Computed values

rev-vdW-DF2 predicts that SiF2N(CH3)2(ads) on Si-terminated TiSi2(111), C54 phase has a shortest bond from adsorbate N to surface Si of 1.97 Å, a shortest bond from adsorbate Si to surface Ti of 2.54 Å, a shortest bond from adsorbate Si to surface Si of 2.76 Å, a longest C-N bond length within the adsorbate of 1.49 Å, a N-Si bond length within the adsorbate of 1.90 Å and a longest Si-F bond length within the adsorbate of 1.63 Å.